First-principles data

orthorhombic CrMo$_{2}$Si$_{6}$ [Fmmm, #69] by r2SCAN => formation energy -0.38 eV per atom
KCo4O8 [I4/m] by r2SCAN => formation energy -1.36 eV per atom
rhombohedral Cl$_{6}$K$_{3}$Lu [R$\bar{3}$, #148] by PBE => formation energy -2.15 eV per atom
rhombohedral Cu$_{3}$Ni$_{4}$O$_{7}$ [R3, #146] by r2SCAN => formation energy -0.90 eV per atom
RbCuZrSe3 [Cmcm] by PBE => formation energy -1.14 eV per atom
tetragonal Al$_{2}$CrS$_{4}$ [I$\bar{4}$, #82] by r2SCAN => formation energy -1.09 eV per atom
Rb3FeO3 [C2/m] by r2SCAN+rVV10 => formation energy -1.62 eV per atom
Y4CuFe2O12 [P-1] by r2SCAN+U => formation energy -2.60 eV per atom
cubic MgNi$_{4}$Y [F$\bar{4}$3m, #216] by r2SCAN => formation energy -0.34 eV per atom
eskolaite (Cr$_{2}$O$_{3}$) by HSE06 => formation energy -2.35 eV per atom; vs measured: formation enthalpy -1120 kJ/mol
inverse spinel Co$_{2}$MnO$_{4}$ [Imma, #74] by r2SCAN+U => formation energy -1.56 eV per atom
rhombohedral BaCl$_{6}$Ru [R$\bar{3}$m, #166] by r2SCAN+rVV10 => formation energy -1.61 eV per atom